First-principles data

cleavage of the Si–O bond in Si(OSiH3)2(CH3)-OSiH3, a molecular model of low-k organosilicate glass, by aqueous HF, 3 further explicit waters, etchant at 1 mol/L, associative path
functional: LC-ωPBE-D3(BJ)/SMD//B3LYP-D4
remark: this method missed its lab check; the change with temperature is unreliable
log10 of the Eyring rate per bond in s⁻¹ (80 °C, 1 mol/L of etchant): 0.2

HF2⁻-mediated Si–N bond scission in aqueous solution at a Si(OH)-NH vertex of the Si4(NH)6 cage (silicon nitride cluster model, H on the other vertices), 3 further explicit waters, etchant at 1 mol/L, direct path with no adduct
functional: LC-ωPBE-D3(BJ)/SMD//B3LYP-D4
remark: this method missed its lab check; the change with temperature is unreliable; ωB97M-V's Si-N barriers are far below those from measured etch rates
log10 of the Eyring rate per bond in s⁻¹ (80 °C, 1 mol/L of etchant): 6.3